Simulation summary

TASK run on γ-InSe in R3m, #160 finished: theoretical widest band gap in the vicinity of the Fermi level = 0.998 eV, theoretical HOMO-LUMO energy gap ΔE_HL = 0.998 eV [measured: band gap = 1.32 eV (rhombohedral, indirect)]
DFT-PBEsol run on NaSr2InBr6 in R3, #146, neutral vacancy on the bromine sublattice (site 1 of 2), 30-atom supercell finished: theoretical widest band gap in the vicinity of the Fermi level = 2.164 eV, theoretical HOMO-LUMO energy gap ΔE_HL = 0.636 eV